formula & symmetry & system & theory & remark & result \\
\hline
Ga$_{6}$Ni$_{2}$Co$_{3}$Rh & I4/mmm, No. 139 & - & r2SCAN meta-GGA & - & cell length a 4.097 angstrom; c-axis length 17.47 angstrom; theoretical density 9.236 g/cm3; average nearest-neighbor distance 2.506 angstrom; minimum distance from Co to its nearest neighbors 2.499 angstrom; longest Co bond length in the first coordination shell 2.538 angstrom \\
TiZr$_{2}$S$_{3}$Se$_{3}$ & R3, No. 146 & - & PET-MAD-S 1.6+D3(BJ) (machine-learned potential) & - & bulk elastic modulus 37 GPa \\
AlCd$_{3}$Pd$_{4}$ & I4/mmm, No. 139 & - & WC & - & density of states within about 0.2 eV of the Fermi energy 0.386 states/eV per atom \\
BiMg$_{2}$I & P4/mmm, No. 123 & - & WC & - & density of states within about 0.2 eV of the Fermi energy 0.328 states/eV per atom; Fermi velocity averaged over the Fermi surface 5.508 10⁵ m/s; elastic stiffness constant C$_{11}$ 43.30 GPa; elastic stiffness constant C$_{12}$ 55.00 GPa; elastic stiffness constant C$_{13}$ 15.13 GPa; elastic stiffness constant C$_{33}$ 94.40 GPa \\
MgCaGe$_{2}$P$_{4}$ & I$\bar{4}$, No. 82 & on the lattice of CaMgSi2P4 & EV93 & - & electron effective mass 0.31 m₀ \\
GaCuP$_{2}$Se$_{6}$ & P$\bar{3}$1c, No. 163 & - & r2SCAN+D3(BJ) & - & electron effective mass 0.20 m₀ \\
La2Rh4FeBi3 & P-4m2 & - & N12 & not the ground state & formation energy from the elements -0.5 eV per atom \\
Bi$_{2}$Ca$_{2}$SrBaO & I4mm, No. 107 & on the lattice of BaSrCa2Sb2O & HSE06 hybrid DFT & - & theoretical band-gap energy 1.1 eV \\
SrSiO$_{3}$ & Pm$\bar{3}$m, No. 221 & -1.5% biaxial strain in the (001) plane, other dimensions held & r2SCAN meta-GGA & - & elastic strain energy 8.028 meV/atom; average in-plane stress (tensile positive) -8.531 GPa \\
ordered Si$_{0.5}$Ge$_{0.5}$C & P3m1, No. 156 & - & HSE06 hybrid DFT & - & theoretical E$_{g}$^dir 4.288 eV; hole effective mass (harmonic mean over directions) 0.549 m₀ \\
ZnFeMnW & F$\bar{4}$3m, No. 216 & on the lattice of WMnFeAl & AM05 & - & theoretical band-gap energy 0.0 eV \\
AlCu$_{3}$Mn$_{4}$ & Immm, No. 71 & - & r2SCAN meta-GGA & - & density of states within about 0.2 eV of the Fermi energy 0.712 states/eV per atom \\
InLuSr$_{2}$Te$_{4}$ & Imma, No. 74 & C2/m order with 46% unlike pairs & r2SCAN meta-GGA & - & total energy minus that of the P2/m configuration in which 46% of pairs are unlike 4.016 meV/atom \\
C$_{20}$H$_{14}$N$_{2}$O$_{8}$ & P$\bar{1}$, No. 2 & at 2 GPa & r2SCAN+D3(BJ) & doubtful: two programs disagree under rVV10 & minimum distance from O to its nearest neighbors 1.034 angstrom \\
ZrTi3Si3Ge & Pm & - & DFT-LDA & - & density of states within about 0.2 eV of the Fermi energy 0.393 states/eV per atom \\
ordered Mg$_{0.5}$Zn$_{0.5}$Rh$_{2}$Ga & P4/mmm, No. 123 & P4/mmm order with 100% unlike pairs & SOGGA & - & density of states within about 0.4 eV of the Fermi energy 0.319 states/eV per atom \\